First-principles data

β-Si₃N₄(0001) termination carrying 6.0 OH + 6.0 NH per nm², N atom (in C11H24N3Zr; bonded to 2 C and Zr; N-C 1.45 Å, N-Zr 2.06 Å) of reacted ZrCp(NMe2)3 (turned into C11H24N3Zr (with H from the slab, on O)), 0.67 nm⁻² coverage by HSE06 ΔSCF on r2SCAN+rVV10 geometries (remark: its lab check passed, but had no case like this; the surface is metastable, as it has a lower form; other products may be lower) → core-level N 1s binding energy (from the vacuum level of the adsorbate-free surface, calibrated to one measured line) 402.82 eV, core-level N 1s binding-energy shift (relative to the substrate's own line) -0.08 eV
a-HfO₂ with OH coverage of 6.7 nm⁻², N atom (bonded to 2 C and Ta; one of 4 alike) of intact adsorbed Ta(NMe2)5, 0.84 nm⁻² coverage by r2SCAN ΔSCF on r2SCAN+rVV10 geometries (remark: its lab check passed, but had no case like this; one small patch, and a learned potential made the glass; a bond of the surface opens) → core-level N 1s binding energy (from the vacuum level of the adsorbate-free surface, calibrated to one measured line) 402.36 eV